r²SCAN+rVV10 predicts that InNiRhLi in F-43m has an energy of formation of -0.24 eV/atom.